DFT results

Pb2CuWS6 (#87) by PET-MAD-S 1.6 (machine-learned potential) => volume 20.6 Å³ per atom
KLaTi2O6 (#38), +1% uniaxial strain along [001] by DFT (PBE) => static dielectric constant 152.7
Zn4Te3S (#8), +3% uniaxial strain along [010] by DFT (PBEsol) => volume 25.9 Å³ per atom
ZrGeO4 (I-4m2), +3% biaxial strain in the (110) plane, other dimensions held by HSE06@PBE => computed band gap 4.14 eV